Simulation summary

Sr2La6Mg4Ge4O23 [P1]
functional: r2SCAN+U
total magnetic moment per atom: 0.0 μ_B/atom

ErPdCu4 [F-43m]
functional: DFT (r2SCAN)
volumetric mass density: 10.36 g/cm³
energy relative to competing phases: -23 meV atom⁻¹
total DOS at the Fermi energy: 0.62 per eV per atom